First-principles data

rev-vdW-DF2 run on the reaction CH3CHO* + O* → CH2CHO* + OH* on Mo(110) (remark: this method missed its lab check) finished: reaction barrier referenced to the separately adsorbed reactants = 1.37 eV
RPBE//rev-vdW-DF2 run on reaction Ru(Me-amd)2(CO)2* + O* → Ru(Me-amd)(CO)2* + CH3NC(CH3)(O)NCH3* on Ru(0001), Me-amd: N,N'-dimethylacetamidinate (remark: only an estimate, as no saddle converged) finished: reaction barrier referenced to the separately adsorbed reactants = 1.15 eV
optB88-vdW//rev-vdW-DF2 run on the reaction Ir(C2H4)2(acac)* + O* → Ir(CH3C(O)CC(CH3)O)(C2H4)2* + OH* on Ir(111), acac: acetylacetonate (remark: the same calculation in rev-vdW-DF2 missed its lab check; the barrier may be too low, as DFT didn't follow the whole path) finished: reaction barrier referenced to the separately adsorbed reactants = 1.49 eV
r2SCAN+rVV10//rev-vdW-DF2 run on reaction Rh(MeCp)* + O* → Rh(cyclo[C(CH2)CHCHCHCH])* + OH* on Rh(111) (remark: the same calculation in rev-vdW-DF2 missed its lab check; the barrier may be too low, as DFT didn't follow the whole path; the slab's lower magnetic state isn't used) finished: reaction barrier referenced to the separately adsorbed reactants = 1.13 eV
RPBE//rev-vdW-DF2 run on the reaction TiBr4* + SiI3* → TiBr3* + SiBrI3* on Si-terminated C54-TiSi2(111) (remark: further bonds break past the saddle) finished: reaction barrier referenced to the separately adsorbed reactants = 0.89 eV
r2SCAN+rVV10//rev-vdW-DF2 run on the reaction Ta(N(CH3)2)3(NH)* + H* → Ta(N(CH3)2)2(NH)* + HN(CH3)2* on N-terminated ε-TaN(10-11) (remark: the same calculation in rev-vdW-DF2 missed its lab check; the saddle is only one stage's, and another may be higher; a much lower path may exist; DFT didn't follow the whole path) finished: reaction barrier referenced to the separately adsorbed reactants = 2.08 eV
RPBE//rev-vdW-DF2 run on the reaction Al(CH3CH(CH2)CH3)3* + ScCp2Cl* → Al(CH3CH(CH2)CH3)3Cl* + ScCp2* on Al/Sc-terminated Al3Sc(111) (remark: the path may rise further; only an estimate, as no saddle converged) finished: reaction barrier referenced to the separately adsorbed reactants = 0.80 eV